RPBE//rev-vdW-DF2 predicts that the elementary step RuO(OH)* + * → RuO* + OH* on Ru(10-15) (remark: this method puts whole depositions too far uphill) has a Δ_rE for separately adsorbed species of -0.54 eV. r2SCAN+SOC + Boltzmann transport with a constant mean free path gives Rh3P2 [P-4m2] (r2SCAN-relaxed structure) (remark: the same calculation in r2SCAN missed its lab check; the lattice has imaginary phonons at 295 K in one or more functionals) a Hall carrier concentration n_H at 295 K (from the magnitude of the mean R_H) of 8.76 ×10²² cm⁻³ and a Hall mobility μ_H at 295 K per nanometer of mean free path of 0.459 cm²/Vs.